monoclinic TaNb2S6H3 (Cm) by SevenNet-0+D3(BJ) (machine-learned potential) (remark: without LO-TO splitting) → highest zone-center phonon frequency 2030 cm⁻¹
tetragonal ordered Rb0.25K0.75NaS (I4mm) by r²SCAN (remark: without LO-TO splitting) → highest zone-center phonon frequency 244 cm⁻¹
orthorhombic NiGe (Pnma) by HSE06 (remark: without LO-TO splitting) → highest zone-center phonon frequency 277 cm⁻¹
monoclinic ordered BeSnP1.5As0.5 (C2), +2.4% (001) biaxial strain, out-of-plane dimension fixed by r²SCAN (remark: without LO-TO splitting) → highest zone-center phonon frequency 509 cm⁻¹
trigonal ordered Ge0.25Sn0.75S1.75Se0.25 (P3m1), lattice fixed to that of HfSn3S7Se by rVV10 (remark: without LO-TO splitting) → highest zone-center phonon frequency 328 cm⁻¹
rhombohedral AgRhSe2 (R3m) by PBEsol (remark: without LO-TO splitting) → highest zone-center phonon frequency 256 cm⁻¹
monoclinic C2HgN2Te2 (P2_1/c) by r²SCAN+D3(BJ) (remark: doubtful: it relaxed to a cell whose proportions differ from the given one's by over 8%; without LO-TO splitting) → highest zone-center phonon frequency 2183 cm⁻¹
Ga2Se2S (Cm), -3% biaxial strain in the (100) plane by r²SCAN+D3(BJ) (remark: without LO-TO splitting) → highest zone-center phonon frequency 364 cm⁻¹
cubic IrRhZnGa (F-43m), (110) biaxial strain, ε = +1.5% by MACE-MPA-0 (machine-learned potential) (remark: without LO-TO splitting) → highest zone-center phonon frequency 195 cm⁻¹
cubic VPd3 (Pm-3m), [111] axis strained uniaxially by +1.5% by PET-OMat-S (machine-learned potential) (remark: not the ground state; without LO-TO splitting) → highest zone-center phonon frequency 212 cm⁻¹
monoclinic Na2HgSnS3Te (Cm), lattice fixed to that of Ag2HgSnS3Te by PBEsol (remark: without LO-TO splitting) → highest zone-center phonon frequency 362 cm⁻¹
cubic CaCu4In (F-43m), +1.5% uniaxial deformation along [001], cell otherwise fixed by r²SCAN (remark: without LO-TO splitting) → highest zone-center phonon frequency 240 cm⁻¹
rhombohedral Hg6MgS2Se5 (R3m) by MACE-MPA-0+D3(BJ) (machine-learned potential) (remark: without LO-TO splitting) → highest zone-center phonon frequency 290 cm⁻¹
tetragonal LiNi2P2 (I4/mmm) by PBEsol (remark: without LO-TO splitting) → highest zone-center phonon frequency 498 cm⁻¹
L12 ScIr3 by LDA (remark: without LO-TO splitting) → highest zone-center phonon frequency 268 cm⁻¹
trigonal PbTiS2Se2 (P3m1) by rVV10 (remark: without LO-TO splitting) → highest zone-center phonon frequency 283 cm⁻¹
rhombohedral ordered In0.8Al0.2P0.8Sb0.2 (R3m) by r²SCAN (remark: without LO-TO splitting) → highest zone-center phonon frequency 432 cm⁻¹
orthorhombic P2OS2 (Cmc2_1) by rVV10 (remark: without LO-TO splitting) → highest zone-center phonon frequency 1086 cm⁻¹
orthorhombic BiCuO4 (Cmmm), (001) biaxial strain, ε = -0.5% by HSE06 (remark: without LO-TO splitting) → highest zone-center phonon frequency 725 cm⁻¹
trigonal InGaAl4N6 (P3m1) by PBEsol (remark: without LO-TO splitting) → highest zone-center phonon frequency 819 cm⁻¹
FeAl (Imma), at 4 GPa by r²SCAN (remark: doubtful: the cells may differ in a second way, such as a distortion that only some of them made, so their differences needn't come from the stated change; without LO-TO splitting) → highest zone-center phonon frequency 373 cm⁻¹
cubic Mg6TiO8 (Fm-3m), [001] axis strained uniaxially by +0.75% by HSE06 (remark: without LO-TO splitting) → highest zone-center phonon frequency 684 cm⁻¹
tetragonal ordered HgS0.2Se0.8 (I-4m2) by r²SCAN (remark: without LO-TO splitting) → highest zone-center phonon frequency 229 cm⁻¹
trigonal YCu2As2 (P-3m1) by HSE06 (remark: without LO-TO splitting) → highest zone-center phonon frequency 217 cm⁻¹